Simulation summary

Calculations on the reaction [C2H5O]* + MoCl5 → Cl* + [C2H5O]MoCl4 at a full inhibitor layer of ethanol (bound by EtOH + OH* → C2H5O* + H2O; 3.4 per nm²), less one molecule per cell, on non-crystalline SiO2 with 4.1 surface OH groups per square nanometer (1.45 nm² surface unit cell) with HSE06-D3(BJ)//r2SCAN+rVV10 (remark: not checked against measurements; one patch of a glass that a learned potential made; the slab has a lower form) yield a transition-state energy (relative to the separated reactants) of 0.29 eV, an activation barrier (from the adsorbed state) of 1.40 eV, a reaction energy (from the separated reactants to the adsorbed products) of -0.63 eV and a reaction energy (from the separated reactants to the separated products) of -0.03 eV.